{"formula": "chalcopyrite AgFeSe2", "xc": "PBE0", "remark": "in its own antiferromagnetic order", "magnetization M [Bohr magnetons per atom]": 0.00}